compound, space group, case, functional, remark, "accepting-mode phonon energy ħΩ for charge state +1, along the +1/0 configuration coordinate [meV]", "lattice relaxation energy in charge state 0, starting from the relaxed structure of charge state +1 [eV]", Huang–Rhys factor S for relaxation in charge state 0 from the geometry of charge state +1, "accepting-mode phonon energy ħΩ for charge state 0, along the +1/0 configuration coordinate [meV]"
monoclinic HfO2, P21/c, "Sr on Hf's site next to interstitial H, net spin 0 μB at charge +1 and 1 μB at charge 0", r2SCAN meta-GGA, one charge is never the lowest (negative U); such values missed their lab check, 37, 3.93, 150, 25